Simulation summary

| crystal | system | functional | remark | result |
|---|---|---|---|---|
| amorphous 10:1:1 indium-gallium-zinc oxide | In atom (neighbours O at 2.14, 2.16, 2.17, 2.18, 2.18 and 2.39 Å; nearest metal Ga at 3.02 Å; 5.08 Å from the defect) at an O vacancy (charge +1; the missing O was bonded to 3 In; nearest metals In at 1.7 Å, In at 2.2 Å, In at 2.3 Å, In at 3.2 Å and In at 3.6 Å) | r2SCAN meta-GGA | a learned potential made the glass; this form is never the stable one in HSE06 | s-projected atomic spin population (PAW sphere) 0.002 electrons; p component of the local spin magnetization in the PAW sphere 0.001 electrons; spin-up minus spin-down d occupation in the atom's PAW sphere 0.001 electrons |
| bare tungsten(110) | reaction HfCp(NMe2)3 → C11H22HfN3* + H* (by C-H scission; HfCp(NMe2)3 = (cyclopentadienyl)tris(dimethylamido)hafnium) at a full inhibitor layer of hexanethiol (bound by HexSH → C6H13S* + ½ H2; 6.1 per nm²), in-plane cell area 1.48 nm², pressure of the gas 10 Pa | transition-state theory on optB88-vdW//r2SCAN+rVV10 | not checked against measurements; from a constrained structure, not a true saddle; other bonds change too; the final products' energy is unknown; the inhibitors move aside, over an unknown barrier; with estimated vibrations | log10 of the site-normalised net rate (s⁻¹) at 150 °C, parallel reactions not considered -147.6; log10 of the site-normalised net rate (s⁻¹) at 250 °C, parallel reactions not considered -120.7; log10 of the site-normalised net rate (s⁻¹) at 350 °C, parallel reactions not considered -102.5 |
| free-standing (110) slab of monoclinic (P21/c) HfO2 with 12 cation layers | pristine surface | one-shot HSE06 on r2SCAN+rVV10 orbitals and geometries | this method missed its lab check; the k-mesh can miss a band edge | mean bulk-based ionization potential (IP) of the top and bottom surfaces 6.95 eV |
| clean (110) surface of molybdenum | S atom (bonded to 4 Mo of the surface) of reacted SF6 (split into S (on Mo) and 6 × F (on Mo)), adsorbed at an areal density of 0.89/nm² | r2SCAN ΔSCF on r2SCAN+rVV10 geometries | its lab check passed, but had no case like this; other products may be lower | S 2p3/2 XPS peak position on a Fermi-referenced binding-energy scale calibrated with one measured line 161.53 eV |